{"formula": "cubic GaAs", "sg": "F-43m", "case": "in shear on (001) along [100], other stresses relaxed", "xc": "r2SCAN meta-GGA", "distance between the Ga-As neighbours that the load stretches most (at 33.2% shear strain) [Å]": 2.605, "distance between the Ga-As neighbours that the load stretches most (at 35% shear strain) [Å]": 2.593}